Simulation summary

## orthorhombic Al4NiPt2Ru [Cmmm], under biaxial strain of +2% in the (010) plane
LDA results
average DOS within approximately ±0.2 eV of the Fermi level: 0.458 states/eV per atom

## monoclinic C8H2Cl4O4 [C2/m]
vdW-DF2 results
remark: doubtful
orientationally averaged effective hole mass (harmonic average): 4.463 m_e

## hexagonal SnAg [P63/mmc]
PET-MAD-S 1.6 (machine-learned potential) results
formation energy: 0.1 eV atom⁻¹

## tetragonal LuNaO2 [I41/amd]
r2SCAN results
calculated band-gap energy: 4.6 eV

## tetragonal ReRb2CsO4 [I-42m]
SCAN results
average electron effective mass: 0.98 m_e

## monoclinic AgAlMo8Nb4Ti2 [C2/m], +1.6% [100] uniaxial strain
r2SCAN results
average DOS within approximately ±0.4 eV of the Fermi level: 0.949 states/eV per atom
strain-induced change in total energy: 2.606 meV/atom
stress along the uniaxial loading direction (positive for tension): 3.272 GPa

## monoclinic InNi2 [C2/m]
PBEsol results
density ρ: 9.498 g/cc
average nearest-neighbor distance: 2.462 Å
lattice parameter along the a axis: 9.011 Å
unit-cell edge length b: 3.727 Å
lattice parameter c: 5.292 Å
angle β between the conventional lattice vectors a and c: 114.0 °

## Y3Ga2SiGe [Cm]
PBEsol results
cell volume per atom: 21 Å^3/atom

## rhombohedral SnGeO3 [R-3], uniaxially strained by +2% along [11-20], zero transverse strain
rev-vdW-DF2 results
orientationally averaged effective hole mass (harmonic average): 0.628 m_e
strain-induced change in total energy: 3.017 meV/atom
stress along the uniaxial loading direction (positive for tension): 3.517 GPa

## La6InSn2 [P-62m]
vdW-DF3-opt1 results
average DOS within approximately ±0.2 eV of the Fermi level: 1.478 states/eV per atom

## orthorhombic Mo4W3 [Fmm2]
MACE-MPA-0 (machine-learned potential) results
GH: 131.2 GPa
polycrystalline Young's modulus (Hill): 348.4 GPa
polycrystalline Poisson's ratio ν (Hill average): 0.327
polycrystalline longitudinal sound velocity: 6.035 km s⁻¹
aggregate shear-wave velocity VS: 3.059 km s⁻¹
Debye temperature from elastic wave velocities: 406.7 K

## orthorhombic copper nickel tin sulfide (Cu2NiSnS4) [Fmm2]
PBEsol results
cell volume per atom: 18 Å^3/atom